Computed values

glassy InGaZnO4, O atom (bonded to 1 Ga and 2 Zn; 2.86 Å from the defect) at an O vacancy holding two H (charge +2; as one H on metal and a hydroxyl; the missing O was bonded to 3 In and 1 Zn; nearest metals Zn at 1.7 Å, In at 2.2 Å, In at 2.3 Å, In at 2.5 Å and Zn at 3.0 Å) | HSE06 on r²SCAN geometries (remark: such values missed their lab check; a learned potential made the glass) | electric quadrupole coupling constant C_Q of the O-17 nucleus 3.58 MHz
gaseous tetraethoxohafnium (Hf(OEt)4), C atom (bonded to 3 H and C; one of 4 alike), free molecule | r²SCAN+rVV10 | C-H bond distance 1.09 Å | C-C bond distance 1.52 Å
a-InGaZnO (In:Ga:Zn = 3:1:1), O atom (bonded to 4 In; 3.40 Å from the defect) at interstitial H (charge +1; as a hydroxyl; nearest metals In at 2.5 Å, In at 2.8 Å, In at 2.9 Å, In at 3.1 Å and In at 3.1 Å) | HSE06 on r²SCAN geometries (remark: such values missed their lab check; a learned potential made the glass) | electric quadrupole coupling constant C_Q of the O-17 nucleus 2.31 MHz
Mn impurity in the Σ17 (410)/[001] symmetrical tilt grain boundary of fcc Cu, one solute per 0.79 nm² of boundary area | GGA-PBEsol (remark: the same calculation in r2SCAN missed its lab check) | minimum segregation energy over all sites, relative to a substitutional site in bulk Cu (negative if bound) -0.40 eV
the reaction CHCHCHCHCH* → CHCHCCHCH* + H* on Ni-terminated δ-Ni2Si(100) (axes b < a < c) | optB88-vdW//rev-vdW-DF2 (remark: not checked against measurements) | reaction energy for separately adsorbed reactants and products 0.10 eV
a parallel bilayer of SnS2 on GaS in AbbA CaB stacking, sites lettered from the bottom, anions in capitals, strained to a common lattice | HSE06 on r²SCAN+rVV10 geometries (remark: not checked against measurements) | valence-band maximum (VBM) energy referenced to the upper vacuum level, at a fraction 0.24 of the path from Γ to K -6.655 eV | VBM weight on layer 1 from the bottom 93 % | VBM weight on layer 2 from the bottom 7 % | EC(M) − E_vac,top -4.908 eV | projected weight of the lowest-energy conduction band state on layer 1 from the bottom 1 % | projected weight of the lowest-energy conduction band state on layer 2 from the bottom 99 %
orthorhombic IrSi (iridium monosilicide) (Pnma), free-standing [010] NW (diameter 0.58 nm), modeled as a periodic Ir3Si3 cell of 6 atoms | PBEsol on rescaled r²SCAN geometries (remark: its moments gain little, and may vanish with more k-points) | N(EF) 0.601 states/(eV atom)
dissociation step *CH2C(O)CHC(C)O → *CH2C(O)CHCO + *C on the (10-11) facet of Ru | RPBE//rev-vdW-DF2 | ETS − EIS, with the adsorbed reactant as initial state 0.99 eV
La interstitial in a-Ta2O5, defect charge +3, EF at mid-gap, mean over cells (lowest-energy site in each) | r²SCAN (remark: not checked against measurements; a learned potential made the glass; the glass settled further in some cells) | solution energy referenced to bulk La -7.71 eV | E_sol vs. isolated La atom -11.64 eV
process Ti(NH3)Cl4(a) → Ti(HCl)(NH2)Cl3(a) at the N/Ti-terminated TiN(100) surface | rev-vdW-DF2 (remark: this method missed its lab check) | ETS − EIS, with the adsorbed reactant as initial state 1.49 eV
a-InGaZnO (In:Ga:Zn = 1:1:4), O atom (bonded to 1 Ga and 3 Zn; 3.33 Å from the defect) at an O vacancy holding one H (charge -1; as H on metal; the missing O was bonded to 4 Zn; nearest metals Zn at 1.5 Å, Zn at 1.7 Å, In at 2.1 Å, Zn at 2.7 Å and Zn at 3.3 Å) | LAK on r²SCAN geometries (remark: such values missed their lab check; a learned potential made the glass; it may ionize in a larger cell; metals trap two of the electrons, and in HSE06 such forms are almost never as stable as charge +1) | electric quadrupole coupling constant C_Q of the O-17 nucleus 2.71 MHz
polar orthorhombic (Pca21) HfO2 with V on 3.12% of the cation sites and N on 1.56% of the anion sites, stress-free, one quasi-random Hf31VO63N cell, uniform polarization reversal through the tetragonal structure | r²SCAN (remark: not checked against measurements; the tetragonal structure is distorted) | ferroelectric switching barrier 75.6 meV per formula unit | energy of the switched state referenced to the as-built state, dopants staying on the same sites 2.7 meV per formula unit | Ps = ΔP/2 along the c axis 49.5 μC/cm²
SiH4/anatase TiO2(001) adsorption system with a bare substrate, molecularly adsorbed at 0.78 per nm² | r²SCAN+rVV10 (remark: the real surface's reconstruction is left out; at best metastable, as a reacted form is lower in r2SCAN+rVV10) | shortest bond length between an H atom of the adsorbate and an Ti atom of the surface 1.89 Å | shortest bond length between an Si atom of the adsorbate and an O atom of the surface 1.64 Å | largest change in Si–H bond distance upon adsorption 0.212 Å
gas-phase reaction Al(CH3)3 + Si(NH2)(OSiH3)3 → Al(CH3)2(NH2) + Si(CH3)(OSiH3)3, second reactant: a molecular model of an amino group on oxide; surface modeled: silicon oxynitride | transition-state theory with Eckart tunneling on PBE0-D3(BJ)//ωB97X-D3(BJ) (remark: not checked against measurements) | log₁₀ of the rate coefficient in cm³ molecule⁻¹ s⁻¹ at 100 °C in the high-pressure limit -20.6 | log₁₀ of the rate coefficient in cm³ molecule⁻¹ s⁻¹ at 200 °C in the high-pressure limit -20.0 | log₁₀ of the rate coefficient in cm³ molecule⁻¹ s⁻¹ at 300 °C in the high-pressure limit -19.5 | log₁₀ of the rate coefficient in cm³ molecule⁻¹ s⁻¹ at 400 °C in the high-pressure limit -19.1
the aqueous reaction H2O2 + SiH(OH)(PH2)(SiH3) → H2O + Si(OH)2(PH2)(SiH3), undissociated molecules at 1 mol/L in pure water, no explicit solvent | r²SCAN-D4/SMD//B3LYP-D4 (remark: checked against only a few measurements) | free energy of reaction ΔGr (T = 25 °C) -433.1 kJ mol⁻¹
intermediate of the gas-phase protolysis Mo(CH2CHCH2)Cp(CO)2 + HCl → MoCpCl(CO)2 + CH3CHCH2, singlet electronic state, Mo still bonded to C and H newly bonded to C, no other reacting bonds present | PW6B95-D3(BJ)//ωB97X-D3(BJ) (remark: not checked against measurements) | H_rel (298 K, separated reactants as zero) 86.7 kJ mol⁻¹
1T-SnS2-monolayer-supported Cu2 cluster, lowest-energy flat-lying configuration | r²SCAN+rVV10 (remark: the flat form isn't level) | min. d(Cu–Cu), intracluster 2.38 Å | minimum distance to surface S atoms 2.20 Å | Σq_Bader over the cluster atoms 0.93 e | net spin magnetization of the cluster by Hirshfeld partitioning 0.0 μB | cluster/support interaction energy with the isolated cluster kept at its adsorbed geometry (positive for attraction) 3.86 eV
gas-phase electron-impact dissociative ionization PHF2 + e⁻ → H⁺ + PF2 + 2e⁻ | ωB97M-V//ωB97X-D3(BJ) (remark: not checked against measurements) | thermochemical onset at 0 K 16.60 eV
amorphous gallium zinc oxide with an atomic Ga:Zn ratio of 1:2, O atom (bonded to 1 Ga and 3 Zn; 3.32 Å from the defect) at an O vacancy (charge +2; the missing O was bonded to 2 Ga and 2 Zn; nearest metals Ga at 2.1 Å, Zn at 2.4 Å, Zn at 2.8 Å, Ga at 3.0 Å and Zn at 3.4 Å) | LAK on r²SCAN geometries (remark: such values missed their lab check; a learned potential made the glass; includes a lasting rearrangement of the glass) | electric quadrupole coupling constant C_Q of the O-17 nucleus 2.25 MHz
dissociative attachment process e + GaOCl → Cl⁻ + GaO in the gas phase | ωB97M-V//ωB97X-D3(BJ) (remark: not checked against measurements) | thermochemical onset at 0 K 0.03 eV
amorphous SiO2 surface with 4.1 OH groups per nm², band of the antisymmetric C-H stretch of CH3 bonded to C (2 modes per cell) at the reacting site after the step O-H* + Si(nPr)Cl3 → O-Si(nPr)Cl2* + HCl, A_cell = 1.5 nm² | GGA-PBEsol (remark: such values missed their lab check in r2SCAN+rVV10; one small patch, and a learned potential made the glass; the product may have lower forms) | intensity-weighted band centre (harmonic) 3028 cm^-1
Nb (niobium metal), substitutional Pd | r²SCAN (remark: the same calculation in PBEsol missed its lab check) | diagonal component of the isotropic elastic dipole tensor, P11 = P22 = P33 (positive for lattice expansion) -4.5 eV
an antiparallel bilayer of GaS on H-MoTe2 with its upper layer shifted 7/12 of the cell's long diagonal from AbA AccA stacking, sites lettered from the bottom, anions in capitals, strained to a common lattice, AbA BaaB is at 1/3 | r²SCAN+rVV10 (remark: not checked against measurements) | energy relative to AbA BaaB stacking 18.48 meV per unit cell | interlayer distance between facing atomic planes 3.506 Å | electrostatic potential step Δφ across the slab (vacuum above minus below) 36.5 mV
MoS2 monolayer with an F adatom density of 11.5 nm⁻², reaction F(g) → F(surface), A = 1.40 nm² per surface cell | r²SCAN+rVV10 (remark: not checked against measurements; a rebuilt layer, which a real surface needn't reach; its electronic state is in doubt) | average reaction energy from zero to this coverage -2.89 eV
zinc-blende Si0.5Ge0.5, H–F complex (H_i–F_i), an ordered alloy, charge 0, atom: Si with 1 F at 1.71 Å, 1 H at 1.75 Å and 3 Ge at 2.39 to 2.40 Å, 1.7 Å from the defect | PBEsol ΔSCF on r²SCAN geometries (remark: such values missed their lab check; one k-point can split like atoms by about 0.3 eV; the frozen core may make Si's shifts 10 to 20% too large) | Si 2p core-level shift relative to the perfect crystal 0.63 eV
amorphous In-Ga-Zn oxide (In:Ga:Zn = 5:1:6), O atom (bonded to 1 In and 2 Zn at 2.00 to 2.10 Å), defect-free, quenched sample 2 | r²SCAN (remark: such values missed their lab check; a learned potential made the glass) | electric quadrupole coupling constant C_Q of the O-17 nucleus 3.40 MHz | EFG tensor asymmetry 0.40
N-doped amorphous In-Ga-O (one N_O, In:Ga = 1:1), 4-site average, replaced O surrounded by 1 In and 2 Ga | HSE (remark: a learned potential made the glass; not checked against measurements, and a related check on crystals missed) | energy of the oxygen vacancy filling reaction with half a molecule of N2 (defect charge +2 unfilled and -1 filled, Fermi level at the conduction band minimum, negative if favoured) 0.49 eV
SiF4(ads) → SiF3(ads) + F(ads) on the Mo(110) surface | harmonic transition-state theory on optB88-vdW//rev-vdW-DF2 (remark: the same calculation in rev-vdW-DF2 missed its lab check on barriers; the saddle is mainly another motion than the bond's breaking) | log10(kf/s⁻¹) at 200 °C 10.1 | log10(kf/s⁻¹) at 300 °C 10.4 | log10(kf/s⁻¹) at 400 °C 10.7 | log10 of the backward rate constant in site⁻¹ s⁻¹ at 300 °C and unit coverages 2.8 | log10 of the reactive uptake coefficient per gas-surface collision at T = 300 °C -2.0
OH-terminated a-MoO3 (4.1 OH/nm²) as a model for molybdenum native oxide, reaction O-H* + MoF6 → O-MoF5* + HF, slab cell with a surface area of 1.46 nm² | rev-vdW-DF2//r²SCAN+rVV10 (remark: not checked against measurements; one patch of a glass that a learned potential made) | reaction energy to the fully separated products, referenced to the separated reactants 0.09 eV
parallel bilayer of PtS2 on H-MoTe2 in AbA BcA stacking, atomic planes listed from the bottom, A/B/C for anions, layers strained to share one in-plane unit cell | DFT-LDA (remark: not checked against measurements) | valence band maximum with respect to the top-surface vacuum level -5.588 eV | E_CBM − E_vac (top side) -4.755 eV
gas-phase reaction InMe2(OiPr) + NH3 → InMe(NH2)(OiPr) + CH4 | PBE0-D3(BJ) | imaginary frequency of the transition state (absolute value) 1535 cm^-1 | dTS(N-H), breaking bond 1.331 Å | dTS(In-C), breaking bond 2.462 Å | r‡(C···H), forming 1.420 Å | r‡(In···N), forming 2.169 Å
gas-phase ion-pair formation e⁻ + Mo(NtBu)2Me → Mo(NtBu)2⁺ + CH3⁻ + e⁻ | B2GP-PLYP-D3(BJ)//ωB97X-D3(BJ) (remark: not checked against measurements; spin-contaminated) | thermochemical onset at 0 K 9.56 eV